First-principles data

formula  symmetry  case  theory  remark  result  observed
anatase hafnium oxide (001)  I4₁/amd, no. 141  film thickness 10.6 Å  PW91  -  electron affinity 2.43 eV  HfO2 (phase not stated): electron affinity 2.7 eV
Sc2Y3AlN6  P2/m  neutral Y vacancy (site 1 of 2), 24-atom cell  DFT (PBE)  doubtful  net spin moment of the cell 0.994 μB  -
AuCu₂Sn (010)  Cmcm, no. 63  film thickness 9.6 Å  PET-OMAD-S (machine-learned potential)  -  surface energy 0.80 J/m²  -
ordered Zn₀.₂₅Cd₀.₇₅Se  I4̄2m, no. 121  atomically thin sheet, 2L  PBE+D3(BJ)  -  cleavage energy 0.50 J/m²  -
TiSi  Cmmm  (010) surface, 10.2 Å film  DFT (PBE)  -  work function 3.66 eV  -
rhombohedral cesium germanium bromide (112̄0)  R3m, no. 160  film thickness 16.0 Å  PBE+D3  doubtful: it includes the strain energy of another functional's geometry  surface energy 0.19 J/m²  -
CoAuCuIn  F4̄3m, no. 216  Al incorporated on the Au sublattice, dopant: Al, 25%  DFT (PBE)  doubtful  spin polarisation near the Fermi level -27.97 %; largest spin moment on one atom 0.481 μB  -
α-cristobalite GeO2  P41212  (001) surface, 12.6 Å film  HSE06@PBE  -  electron affinity 5.34 eV  -
ZrSSe (110)  Imma, no. 74  film thickness 10.7 Å  HSE06@PBE  -  electron affinity 4.70 eV  -
palladium silicide  Pnma, no. 62  Au incorporated on the Pd sublattice (4-fold site), substitution level 1/16  DFT (PBEsol)  -  density of states within about 0.4 eV of the Fermi level 0.172 states/eV per atom  -
alpha-titanium (0001)  P6₃/mmc, no. 194  film thickness 6.9 Å  PW91  doubtful: it includes the strain energy of another functional's geometry  surface energy 2.13 J/m²  Ti (P63/mmc): mean surface energy 1.7 J/m²
Hf₂TiC₃ (010)  Cmmm, no. 65  film thickness 20.3 Å  PET-MAD-S 1.6 (machine-learned potential)  -  surface energy 1.97 J/m²  -
Fe₃Co₁₀Ni  P3m1, no. 156  -  MEAM (force field)  -  bulk modulus 203 GPa  -
scandium(III) telluride  R3̄m, no. 166  atomically thin sheet, 3L  LAK  -  electron affinity 4.76 eV  -
HfSeTe  -  Br incorporated on the Te sublattice in a sheet, substitution level 1/12  DFT (PBEsol)  doubtful  work function 4.74 eV  -
KNi₂Se₂ (100)  I4/mmm, no. 139  film thickness 7.7 Å  SevenNet-0 (machine-learned potential)  -  surface energy 0.07 J/m²  -
SnSSe  -  atomically thin sheet  DFT (PBE)  -  lattice constant a 3.784 Å; mean distance to the nearest neighbour 2.657 Å; height between the outermost atoms 3.075 Å; mean distance from Se to its 3 nearest neighbours 2.718 Å  -
tetragonal strontium hafnate (100)  I4/mcm, no. 140  film thickness 11.4 Å  DFT (PBE)  -  electron affinity 2.14 eV  -
ordered ZnS₀.₇₅Te₀.₂₅  P3m1, no. 156  -  DFT (PBEsol)  -  shear modulus (Hill average) 30.67 GPa; Young's modulus (Hill average) 80.02 GPa; elastic constant C11 111.9 GPa; elastic constant C12 50.01 GPa; elastic constant C13 39.63 GPa  -
Na₄IrO₄ (001)  I4/m, no. 87  film thickness 7.0 Å  DFT (PBEsol)  -  mean distance to the nearest neighbour 2.077 Å; distance between the film's outermost nuclei 4.740 Å; shortest distance between two atoms 1.914 Å  -
MoGaSi (0001)  P3₂12, no. 153  film thickness 8.8 Å  DFT (PBE)  -  density of states within about 0.2 eV of the Fermi level 0.672 states/eV per atom  -
MgInAlO₄  R3m, no. 160  neutral missing Al atom, 28 atoms per supercell  DFT (PBE)  -  mean outward shift of the defect site's first shell of neighbours 0.206 Å; largest shift of a host atom 0.382 Å  -
NbWS₃Se  -  neutral missing Nb atom in a sheet, 36-atom supercell, elemental reference states  PET-OMat-S (machine-learned potential)  -  defect formation energy 6.46 eV  -
ordered Cd₀.₅Hg₀.₅S (112̄0)  P3m1, no. 156  film thickness 4.2 Å  PW91  -  ionization potential 6.06 eV  -
titanium aluminide (101̄0)  P3̄m1, no. 164  film thickness 5.1 Å  DFT (PBE)  -  surface energy 1.44 J/m²  -
Al₂InGa₃Sb₆  P31m, no. 157  -  MACE-MPA-0 (machine-learned potential)  -  energy of formation -0.16 eV per atom  -
1T-tin diselenide  -  -  MACE-MPA-0+D3(BJ) (machine-learned potential)  -  energy of formation -0.42 eV per atom  formation enthalpy -124.7 kJ/mol (298 K)
TaWN₂  Pmm2, no. 25  neutral missing W atom, 32-atom supercell, elemental reference states  DFT (PBEsol)  -  defect formation energy -1.78 eV  -
B₂NP  R3m, no. 160  -  HSE06@PBE  -  calculated smallest direct gap 2.303 eV  -
half-Heusler HfPtGe  -  -  DFT (PBEsol)  -  energy of formation -0.99 eV per atom  -
beta-tin-type indium antimonide  I4̄m2, no. 119  -  MACE-MPA-0 (machine-learned potential)  -  energy of formation 0.00 eV per atom  InSb (zincblende, F-43m): formation enthalpy -29.3 kJ/mol (298 K)
tungsten phosphide  P6̄m2, no. 187  -  MACE-MPA-0 (machine-learned potential)  -  energy of formation -0.33 eV per atom  -